First-principles data

crystal, space group, method, result
tetragonal NaGaO₂ (sodium gallate), "I4̄2d, no. 122", hybrid DFT (HSE06), calculated smallest direct gap 4.512 eV
orthorhombic GaPtYCa, "Amm2, no. 38", DFT (r2SCAN), resistivity at 300 K 58.7 μΩ cm